[r2SCAN] Au6GdSi2 (#123): calculated bandgap = 0.00 eV
[HSE06] ordered Mg0.4Hg0.6Se0.2S0.2Te0.6 (#20), on the lattice of Mg2Cd3SeSTe3: calculated lowest direct bandgap = 1.054 eV
[r²SCAN+D3(BJ)] Ti3Zr2SSe9 (P3m1): volumetric mass density = 5.145 g/cm³, ⟨dNN⟩ = 2.590 angstrom, a = 3.634 angstrom, unit-cell parameter c = 30.16 angstrom, ⟨d⟩ from the Ti site to its 6 NNs = 2.553 angstrom
[SevenNet-l3i5 (machine-learned potential)] ScBa2C4 (#139): average volume per atom = 20.8 Å^3/atom
[WC] Ga6ScY (#123): formation energy from the elements = -0.57 eV/atom
[r2SCAN] Sn4AuPd (#123): lowest Γ-point phonon frequency excluding acoustic modes (imaginary reported as negative) = 43.10 cm^-1
[PBEsol] Ir3RhAl4 (P2/m): average volume per atom = 13.7 Å^3/atom
[PBEsol] Al4PdSc5 (#123), on the lattice of Sc5PdGa4: C44 = 81.82 GPa, Hill-averaged Poisson ratio = 0.304
[HSE06] V2Zn3O8 (#166), -1% biaxial strain in the (0001) plane: a = 5.957 angstrom, unit-cell parameter c = 13.97 angstrom, volumetric mass density = 4.942 g/cm³, ⟨dNN⟩ = 1.783 angstrom, shortest Zn–neighbor distance in the first coordination shell = 2.038 angstrom, largest Zn–ligand distance in the first coordination shell = 2.141 angstrom; vs expt.: unstrained V2Zn3O8 (Cmce): density 5000 kg/m³
[PBEsol] AlIn5P5Sb (#25): average volume per atom = 25.8 Å^3/atom
[r2SCAN] Ga5Ni2RhRu2 (#166): average volume per atom = 13.0 Å^3/atom
[LAK] Al3NiRu2 (#123), +0.8% uniaxial strain along [001]: DOS near EF (about ±0.2 eV) = 0.504 states/eV per atom
[r2SCAN] ordered Si0.125Ge0.875 (#115), at 4.5 GPa: average volume per atom = 21.3 Å^3/atom
[MS1] In2Pu (#65) (remark: not the ground state): magnetic moment per atom = 0.00 μB per atom
[HSE12] SiH3Cl (#36): calculated bandgap = 7.26 eV
[PBEsol] Cu10AlSn (P-62m): DOS near EF (about ±0.4 eV) = 0.303 states/eV per atom